DFT results

formula	case	method	remark	oxygen-17 quadrupolar coupling C_Q [MHz]	η_Q
amorphous InGaZnO4 with a low mass density of 5.53 g cm⁻³	O atom (bonded to 1 In and 2 Ga at 1.84 to 2.23 Å), defect-free, quenched sample 1	r²SCAN	such values missed their lab check; a learned potential made the glass	5.12	0.73